Computed values

compound; system; method; remark; result
Si dangling bond back-bonded to three O atoms near the interface of SiO2 on Si0.5Ge0.5(001) strained to Si; 3.6 Å into the amorphous SiO2 from interface 2, total charge 0, reaction: Si-H + HCl → Si-Cl + H2; RPBE; "one path at one site in one model; not checked against measurements"; barrier for the forward reaction 1.46 eV
an O vacancy near the interface of amorphous La2O3 on amorphous SiO2; 1.2 Å into the amorphous SiO2 from interface 1, total charge 0, reaction: Si-Si + a free H atom → Si• + H-Si, or a bridge of H; LC-ωPBE; "one path at one site in one model; not checked against measurements"; "barrier for the forward reaction 0.08 eV; back-reaction barrier, Eb,rev 1.28 eV; reaction energy ΔEr (EFS − EIS) -1.20 eV"
regular C-C bond near the interface of SiO2 with the (0001) and (000-1) faces of 4H-SiC (model 4); 1.1 Å into the 4H-SiC from interface 1, the Si face, (0001), of 4H-SiC against SiO2, total charge 0, reaction: C-C + H2S → C-SH + H-C; HISS; "one path at one site in one model; an end point may not be fully relaxed; more than one step, with one saddle converged; not checked against measurements"; barrier for the forward reaction 3.39 eV
SiO2 on Si(001) (model 3); Si dangling bond (backed by three Si, a model of the Pb1 centre) near the interface, 1.0 Å into the Si from interface 1, total charge -1, reaction: Si-H → H in one of that atom's back bonds; HISS; "one path at one site in one model; a carrier stays in the bands, so the reacting atoms have another charge; the same calculation in HSE06 missed its lab check"; "barrier for the forward reaction 2.11 eV; back-reaction barrier, Eb,rev 0.09 eV; reaction energy ΔEr (EFS − EIS) 2.03 eV"